{"formula": "tetragonal Nb-Al compound NbAl3", "sg": "I4/mmm", "case": "B at an interstitial site, in equilibrium with B2H6 and H2 at 1 bar each, compound phases excluded", "xc": "RPBE on rescaled r2SCAN geometries", "remark": "not checked against measurements", "log10 of the solubility in B atoms per host atom (100 °C)": -15.1, "log10 of the solubility in B atoms per host atom (400 °C)": -6.3, "log10 of the solubility in B atoms per host atom (800 °C)": -2.1}